DFT results

An O atom (bonded to 2 In and 1 Ga; 3.28 Å from the defect) at interstitial H (charge +1; as a hydroxyl; nearest metals Ga at 2.3 Å, In at 2.6 Å, Ga at 2.6 Å, Zn at 2.7 Å and Ga at 2.9 Å) in glassy InGaZnO$_4$ was studied in HSE06 on r2SCAN geometries (remark: such values missed their lab check; a learned potential made the glass), where its ¹⁷O quadrupolar coupling constant C_Q equals 6.35 MHz.